Simulation summary

Task: estimate the PBEsol + dilute-defect thermodynamics result for an Al antisite on the Lu site (Al_{Lu}) in Al2Lu [Fd-3m] (remark: not checked against measurements).
Answer: effective E_f of the defect in stoichiometric material at low T 1.53 eV

Q: What does PBEsol on HSE06 geometries give for a Ru interstitial defect (Ru_{i}) in monoclinic hafnium dioxide [P21/c] (charge +1, spin 1/2, about Ci symmetry, nucleus: Hf with 7 O at 2.03 to 2.28 Å, 4.72 Å from the atom with the most spin, mean of 2 alike) (remark: hardly checked against measurements for such a metal; the isotropic part lacks core polarization)?
A: The isotropic hyperfine coupling constant of ¹⁷⁷Hf is 11.4 MHz and the ¹⁷⁷Hf dipolar HFC A_dip (A∥ = A_iso + 2A_dip) is 1.16 MHz.